First-principles data

anatase titanium dioxide (No. 141), Al$_{Ti}$ defect, charge +1, spin 1, about Cs symmetry, nucleus: Ti with 6 O at 1.85 to 2.28 Å, 2.06 Å from the atom with the most spin
functional: HSE06
remark: a lower, rearranged state exists
smallest-magnitude principal value of the ⁴⁷Ti hyperfine tensor: 2.77 MHz
principal value of A(⁴⁷Ti) with the second-largest magnitude: 3.02 MHz
principal value of A(⁴⁷Ti) with the largest magnitude: 3.05 MHz
core-polarization contribution to the ⁴⁷Ti isotropic hyperfine coupling: -0.97 MHz

reaction Ru(C6H6)(chd)* → Ru(cyclo[CCHCHCHCHCH])(chd)* + H* on Ru(0001) precovered with 3.8 NH per nm², 1.59 nm² cell, chd: 1,3-cyclohexadiene
functional: harmonic transition-state theory on r2SCAN+rVV10//rev-vdW-DF2
remark: the same calculation in rev-vdW-DF2 missed its lab check on clean surfaces' barriers; may be too fast, as any rise to the separated fragments isn't counted
log10 of the forward rate constant in s⁻¹ at 200 °C: 5.2
log10 of the forward rate constant in s⁻¹ at 300 °C: 6.6
log10 of the forward rate constant in s⁻¹ at 400 °C: 7.6

antimony cluster containing 2 atoms, supported on tungsten(110), most stable configuration found, no reaction with the surface
functional: PBEsol
remark: the same calculation in r2SCAN+rVV10 missed its lab check
cluster binding energy per atom vs. separated adatoms on the surface (positive = bound): -0.09 eV
ΔE for detaching one adatom to infinite separation on the surface: -0.18 eV
per-atom atomisation energy of the adsorbed cluster into gas-phase atoms, leaving the clean slab: 4.96 eV

CrCl$_{2}$ + O⁺ + 2e⁻ channel in the electron ionization of gas-phase CrOCl$_{2}$
functional: B2GP-PLYP-D3(BJ)//ωB97X-D3(BJ)
remark: not checked against measurements; spin-contaminated
0 K thermochemical limit for the reaction: 18.44 eV

beta-Si3N4 (P63/m), Zr on Si's site, charge -1, spin 1/2, about Cs symmetry, nucleus: N with 3 Si at 1.73 to 1.76 Å, 3.16 Å from the atom with the most spin
functional: HSE06
p-projected spin magnetization within the atom's PAW sphere: 0.013 electrons

cation-codoped polar orthorhombic Hf$_{0.5}$Zr$_{0.5}$O$_{2}$ containing Al (12.5% of cation sites) and W (6.25% of cation sites), fully relaxed, single Hf$_{13}$Zr$_{13}$Al$_{4}$W$_{2}$O$_{64}$ SQS
functional: r2SCAN+rVV10
mean static dielectric constant at fixed strain: 26.9
long-axis (a) static dielectric constant, strain-clamped: 19.8
ε$_{b}$ at fixed strain (static): 30.3
static dielectric constant along the polar c axis at fixed strain: 30.7

cleavage of nitrogen from surface-bound HCN, with CH and N both staying adsorbed, on θ-CuAl$_{2}$(001) terminated by aluminum
functional: rev-vdW-DF2
remark: this method missed its lab check
E$_{TS}$ relative to the gas-phase reactant: -0.73 eV

vacant Si site on the Si-terminated (001) facet of RhSi (structure type MnP), unreconstructed surface, lowest-energy termination
functional: r2SCAN
remark: this method missed its lab check on pure metals' adatoms; this ideal face wouldn't be stable in equilibrium
energy barrier to migration parallel to [010]: 0.93 eV

gaseous SiF3(dmae), name: (2-dimethylaminoethoxy)trifluorosilane
functional: r2SCAN-D4//ωB97X-D3(BJ)
remark: not checked against measurements
vertical ionization potential: 9.95 eV
adiabatic ionisation potential (AIP) for forming the rearranged cation: 7.77 eV

gaseous Ti(vinyl)(OMe)3
functional: PBE0-D3(BJ)
Ti-L bond length (L bound through C): 2.075 angstrom
Ti-L bond length (L bound through O): 1.778 angstrom
q(Ti) of the central atom, IAO: 1.44 e
q(Ti) of the central atom from Bader analysis: 2.22 e

pair of C11b MoSi$_{2}$(110) leads with 2.8 × 10¹⁴ atoms cm⁻² of F between them, lower layer first, close-packed rows parallel
functional: r2SCAN
remark: an idealized interface
net Bader charge per unit area of the F: -2.6 e/nm²

an isolated pair of neutral Ca and Cr atoms, lowest electronic state found, classical scattering by the repulsive part of the potential, by centre-of-mass energy
functional: scalar-relativistic MP2
remark: not checked against measurements; far from CCSD(T), as second order isn't enough
diffusion cross section at 100 eV: 3.11 Å²
diffusion cross section at 300 eV: 1.83 Å²
diffusion cross section at 1000 eV: 0.968 Å²
diffusion cross section at 3000 eV: 0.458 Å²

amorphous InGaZnO4 (cooled at 3 K/ps), Zn atom (bonded to 4 O; 3.71 Å from the defect) at an O vacancy holding two H (charge +2; as one H on metal and a hydroxyl; the missing O was bonded to 1 In, 1 Ga and 1 Zn; nearest metals In at 2.0 Å, Ga at 2.0 Å, Zn at 2.5 Å, Zn at 2.9 Å and Ga at 2.9 Å)
functional: r2SCAN
remark: not checked against measurements; a learned potential made the glass; without the cell's charged background, about 0.2 eV higher per unit of positive charge; with the core hole its sign may differ
Zn 1s binding energy shift in the initial-state approximation, relative to the Zn mean in the pristine film: 0.14 eV
initial-state zinc 1s core-electron binding energy minus that of the same atom without the defect: -0.01 eV

α-cristobalite SiO$_{2}$(101) with 4.9 Q3 silanols per nm², etch step (*O)2SiF2 + HF(g) → (*O)SiF3 + *OH (HF breaking the Si-O back bond, with a neighbouring group of the surface as the proton's relay; once the site has reacted with 1 HF), 1.63 nm^2 surface supercell
functional: transition-state theory on r2SCAN+rVV10
remark: this method missed its lab check on barriers
log10 of the reaction rate per free site (s⁻¹) from the gas at 1 Torr and 25 °C: -15.4
log10 of the reaction rate per free site (s⁻¹) from the gas at 1 Torr and 250 °C: -8.4
log10 of the reaction rate per free site (s⁻¹) from the gas at 1 Torr and 600 °C: -4.7
log10 of the first-order rate constant in s⁻¹ for reaction of the adsorbed reactant at 25 °C: -14.6
log10 of the first-order rate constant in s⁻¹ for reaction of the adsorbed reactant at 250 °C: -3.5
log10 of the first-order rate constant in s⁻¹ for reaction of the adsorbed reactant at 600 °C: 2.4

non-crystalline In–Ga–Zn oxide with [In]:[Ga]:[Zn] = 2:1:2, O atom (bonded to 2 In and 1 Zn; 2.40 Å from the defect) at an O vacancy (charge +2; the missing O was bonded to 2 In, 1 Ga and 1 Zn; nearest metals Zn at 1.9 Å, Ga at 2.0 Å, In at 2.4 Å, In at 2.6 Å and Ga at 3.3 Å)
functional: r2SCAN
remark: such values missed their lab check; a learned potential made the glass
¹⁷O quadrupolar coupling constant C_Q: -5.22 MHz
EFG asymmetry parameter η: 0.64

gas-phase reaction of MoOCl$_{3}$ with SiH$_{3}$N(CH$_{3}$)$_{2}$ to give MoO(N(CH$_{3}$)$_{2}$)Cl$_{2}$ and SiH$_{3}$Cl
functional: transition-state theory with Eckart tunneling on ωB97M-V//ωB97X-D3(BJ)
remark: not checked against measurements; overstated, as the saddle lies below the reactants
log₁₀ of the second-order rate constant (cm³ molecule⁻¹ s⁻¹) in the infinite-pressure limit at 100 °C: -12.6
log₁₀ of the second-order rate constant (cm³ molecule⁻¹ s⁻¹) in the infinite-pressure limit at 200 °C: -13.4
log₁₀ of the second-order rate constant (cm³ molecule⁻¹ s⁻¹) in the infinite-pressure limit at 300 °C: -13.8
log₁₀ of the second-order rate constant (cm³ molecule⁻¹ s⁻¹) in the infinite-pressure limit at 400 °C: -14.1